r²SCAN predicts that TaPdCuIn in F4̄3m has a formation energy of -0.09 eV per atom. optB88-vdW gives MoFeIrPb in R3m (remark: doubtful: it includes the strain energy of another functional's geometry) a formation energy of 0.60 eV per atom. r²SCAN predicts that Ca₂FeRu₃Si₂P₂ in Cm has a formation energy of -0.82 eV per atom. GGA-PBEsol gives Y₃ScO₆ in R3 a formation energy of -3.60 eV per atom. LDA predicts that ordered In₀.₈₇₅Al₀.₁₂₅As in Amm2 (remark: doubtful: it includes the strain energy of another functional's geometry) has a formation energy of -0.23 eV per atom. HSE gives AuCu₂Ag in I4̄m2 a formation energy of -0.01 eV per atom. GGA-PBEsol gives CaNbS₃ in Pm3̄m a formation energy of -1.22 eV per atom. GGA-PBEsol gives Co₃Ru in P6̄m2 a formation energy of 0.11 eV per atom. LDA gives Mn₄GaC₂As in P6̄m2 a formation energy of -0.11 eV per atom. HSE predicts that U₂Nb in P6/mmm has a formation energy of 0.00 eV per atom. SCAN predicts that HfIr₈ in I4/mmm (remark: doubtful: it includes the strain energy of another functional's geometry) has a formation energy of -0.26 eV per atom. PET-MAD-S 1.6 (machine-learned potential) gives Ba₂Au₆AlTl₅ in Pm a formation energy of -0.40 eV per atom.